DFT results

## Sc3AsTe (P21/m), La substituting for Sc (12-fold site), 1 in 18
optB88-vdW results
electronic DOS in a window of about ±0.4 eV centered on the Fermi energy: 0.857 states/eV per atom

## Sc2TiZnN (P2/m, No. 10), Ga_Zn, substituted fraction x = 1/6
r²SCAN results
electronic DOS in a window of about ±0.4 eV centered on the Fermi energy: 0.506 states/eV per atom

## SnGe11 (Pm, No. 6), P_Ge (site 1 of 11), substituted fraction x = 1/44
HSE results
remark: doubtful
electronic DOS in a window of about ±0.4 eV centered on the Fermi energy: 0.101 states/eV per atom

## Sc3IrRhSn (I4/mmm)
v2-sregTM results
electronic DOS in a window of about ±0.4 eV centered on the Fermi energy: 0.492 states/eV per atom

## Mg3PdGa2Al3 (P31m, No. 157), neutral v_Ga, periodic cell with 27 atoms
rMS-RPBEl results
electronic DOS in a window of about ±0.4 eV centered on the Fermi energy: 0.361 states/eV per atom

## Ta2Nb4CN5 (P-6m2, No. 187), O_N (site 1 of 3), substituted fraction x = 1/20
HSE results
electronic DOS in a window of about ±0.4 eV centered on the Fermi energy: 0.176 states/eV per atom

## TiAu2 (I4/mmm, No. 139), Sc_Au, substituted fraction x = 1/18
r2SCAN+rVV10 results
electronic DOS in a window of about ±0.4 eV centered on the Fermi energy: 0.556 states/eV per atom
spin polarisation in the vicinity of the Fermi level: 42.73 %
net spin magnetization integrated over the cell: 8.303 Bohr magnetons
max. atomic spin moment m_s: 0.978 Bohr magnetons

## Ni2B (I4/mcm)
optB88-vdW results
electronic DOS in a window of about ±0.4 eV centered on the Fermi energy: 0.647 states/eV per atom

## Ba2Nb5O9 (P4/mmm, No. 123), Ca_Ba, substituted fraction x = 1/4
r²SCAN results
electronic DOS in a window of about ±0.4 eV centered on the Fermi energy: 0.167 states/eV per atom

## NbFe2In (Fm-3m, No. 225), neutral In_Fe, periodic cell with 32 atoms
GGA-PBEsol results
remark: doubtful
electronic DOS in a window of about ±0.4 eV centered on the Fermi energy: 0.589 states/eV per atom
spin polarisation in the vicinity of the Fermi level: 9.15 %
net spin magnetization integrated over the cell: 1.299 Bohr magnetons
max. atomic spin moment m_s: 1.155 Bohr magnetons

## Cu3Au-type NbIr3, Cu_Nb, substituted fraction x = 1/8
r2SCAN+rVV10 results
electronic DOS in a window of about ±0.4 eV centered on the Fermi energy: 0.543 states/eV per atom

## Sc2Cu3Al (P63/mmc)
r²SCAN results
electronic DOS in a window of about ±0.4 eV centered on the Fermi energy: 0.647 states/eV per atom

## TaNbMoAl9 (Cm, No. 8)
MS-B86bl results
electronic DOS in a window of about ±0.4 eV centered on the Fermi energy: 0.234 states/eV per atom
spin polarisation in the vicinity of the Fermi level: 15.46 %
max. atomic spin moment m_s: 0.448 Bohr magnetons

## Hf3ZrBi2P2 (P3m1, No. 156), Sc_Zr, substituted fraction x = 1/4
HISS results
electronic DOS in a window of about ±0.4 eV centered on the Fermi energy: 0.264 states/eV per atom

## ZrFe4Al8 (I4/mmm, No. 139), neutral v_Al (14-fold site), periodic cell with 26 atoms
HISS results
electronic DOS in a window of about ±0.4 eV centered on the Fermi energy: 0.300 states/eV per atom
spin polarisation in the vicinity of the Fermi level: -19.30 %
net spin magnetization integrated over the cell: 18.17 Bohr magnetons
max. atomic spin moment m_s: 2.703 Bohr magnetons

## Cr3N2 (R-3c, No. 167), neutral v_Cr, periodic cell with 40 atoms
MS1 results
remark: doubtful: the cells may be in different spin or electronic states, so their differences needn't come from the stated change
electronic DOS in a window of about ±0.4 eV centered on the Fermi energy: 0.535 states/eV per atom